We ran r²SCAN on Ti2SiGe (space group Pmmm) (+2.25% shear strain between [001] and [010]) and found that its average DOS within approximately ±0.2 eV of the Fermi level is 0.525 states/eV per atom, its strain energy E<sub>s</sub> is -0.468 meV per atom and its shear stress is -0.350 GPa.

We ran GGA-PBE on STe<sub>2</sub>Zn<sub>3</sub> (space group No. 164) and found that its average DOS within approximately ±0.2 eV of the Fermi level is 0.348 states/eV per atom.

When La3Tl (space group Pm-3m) (+1.5% biaxial strain in the (001) plane) is calculated with GGA-PBEsol, the average DOS within approximately ±0.2 eV of the Fermi level is 1.379 states/eV per atom, the strain energy E<sub>s</sub> is 2.134 meV per atom and the half-trace of the in-plane stress tensor (compression negative) is 0.795 GPa.

We ran GGA-PBE on BaPd2As2 (space group I4/mmm) (started as C2/m) (remark: doubtful) and found that its average DOS within approximately ±0.2 eV of the Fermi level is 0.461 states/eV per atom.

We ran PW91 on an ultrathin sheet of HfSe<sub>4</sub>V and found that its average DOS within approximately ±0.2 eV of the Fermi level is 0.426 states/eV per atom, its spin polarisation in the vicinity of the Fermi level is 75.31 % and its maximum site-projected spin moment is 1.138 μ_B.

When NiAs-type aluminum phosphide (-0.5% biaxial strain in the (0001) plane) is calculated with DFT-LDA, the average DOS within approximately ±0.2 eV of the Fermi level is 0.176 states/eV per atom, the Fermi-surface average of v<sub>F</sub> is 5.759 10⁵ m/s, the strain energy E<sub>s</sub> is 0.545 meV per atom and the half-trace of the in-plane stress tensor (compression negative) is -1.229 GPa.

We ran GGA-PBE on CaGa (space group Cmcm) (on the lattice of CaSi) and found that its average DOS within approximately ±0.2 eV of the Fermi level is 0.701 states/eV per atom, its isotropically averaged Drude plasma energy is 4.014 eV and its ⟨ρλ⟩ (orientational average) is 14.89 10⁻¹⁶ Ω m².

We ran DFT-LDA on Ta2Nb2VN5 (space group Imm2) and found that its average DOS within approximately ±0.2 eV of the Fermi level is 0.434 states/eV per atom.

When Al<sub>6</sub>TaTi (space group No. 123) is calculated with DFT-LDA, the average DOS within approximately ±0.2 eV of the Fermi level is 0.274 states/eV per atom.

When A7 antimony (+2% biaxial strain in the (0001) plane) is calculated with GGA-PBEsol (remark: doubtful), the average DOS within approximately ±0.2 eV of the Fermi level is 0.097 states/eV per atom.

We ran GGA-PBE on MoS<sub>2</sub>Se<sub>2</sub>V (space group No. 187) (at 3 GPa) and found that its average DOS within approximately ±0.2 eV of the Fermi level is 0.274 states/eV per atom, its spin polarisation in the vicinity of the Fermi level is -9.79 % and its maximum site-projected spin moment is 0.707 μ_B.

When HfNi<sub>2</sub> (space group No. 227) (on the lattice of HfZn2) is calculated with vdW-DF-cx, the average DOS within approximately ±0.2 eV of the Fermi level is 0.667 states/eV per atom and the maximum site-projected spin moment is 0.000 μ_B.

We ran PW91 on titanium nitride (TiN) and found that its average DOS within approximately ±0.2 eV of the Fermi level is 0.425 states/eV per atom and its Fermi-surface average of v<sub>F</sub> is 7.014 10⁵ m/s.

We ran GGA-PBE on Ag<sub>2</sub>LaNaZn<sub>2</sub> (space group No. 8) (+1.6% uniaxial strain along [010]) and found that its average DOS within approximately ±0.2 eV of the Fermi level is 0.591 states/eV per atom, its strain energy E<sub>s</sub> is 1.154 meV per atom and its uniaxial stress σ (positive in tension) is 1.071 GPa.

When C<sub>3</sub>NbTa<sub>2</sub> (space group No. 71) (+1.8% shear strain between [100] and [010]) is calculated with DFT-LDA, the average DOS within approximately ±0.2 eV of the Fermi level is 0.306 states/eV per atom, the strain energy E<sub>s</sub> is 1.948 meV per atom and the shear stress is 3.275 GPa.

We ran vdW-DF2 on C<sub>2</sub>N<sub>3</sub>Nb<sub>3</sub>Zr<sub>2</sub> (space group No. 160) and found that its average DOS within approximately ±0.2 eV of the Fermi level is 0.381 states/eV per atom.